{"formula": "cubic yttrium hexaboride", "sg": "Pm-3m, cubic", "case": "point defect Sb_Y, 1 in 8", "xc": "r²SCAN", "ΔE_sub [eV]": 7.35}
{"formula": "tetragonal lanthanum vanadate", "case": "point defect Cu_V, 1 in 6", "xc": "r²SCAN", "remark": "doubtful: two programs disagree under PBEsol", "total spin magnetic moment of the cell [Bohr magnetons]": 4}
{"formula": "trigonal Pt5Se6Te4", "sg": "P-3m1, trigonal", "case": "point defect Ga_Pt (next to 3 Se and 3 Te), 1 in 20", "xc": "vdW-DF2", "average DOS within approximately ±0.4 eV of the Fermi level [states/eV per atom]": 0.322}
{"formula": "tetragonal HfZr5Ru4", "sg": "P4/mmm, tetragonal", "case": "(110) face, 6.9 Å film", "xc": "r²SCAN", "average DOS within approximately ±0.2 eV of the Fermi level [states/eV per atom]": 0.861}
{"formula": "Ta7NbN4", "sg": "P3m1", "case": "O substituting for N (site 4 of 4), 1 in 16", "xc": "MACE-MPA-0 (machine-learned potential)", "ΔE_sub [eV]": -0.68}
{"formula": "triclinic SrAs2Se2S2", "sg": "P1, triclinic", "xc": "MACE-MPA-0 (machine-learned potential)", "formation energy per atom [eV atom⁻¹]": -0.66}
{"formula": "monoclinic CoC4N2H8O4", "sg": "C2/m, monoclinic", "case": "neutral point defect Va_C (3-fold site), 38-atom cell", "xc": "HSE06+D3(BJ)", "theoretical largest spacing between adjacent energy levels near the Fermi level [eV]": 3.447, "theoretical energy of the lowest unoccupied state relative to the highest occupied state [eV]": 3.447, "total spin magnetic moment of the cell [Bohr magnetons]": 6, "largest local spin magnetic moment μ_spin [Bohr magnetons]": 2.638}
{"formula": "MgHfAs2", "case": "film with its surfaces parallel to the (11-20) planes, about 8 Å thick (on the ordered crystal's own axes), with P for the outermost As", "xc": "r²SCAN", "theoretical direct gap E_g,dir [eV]": 0.402}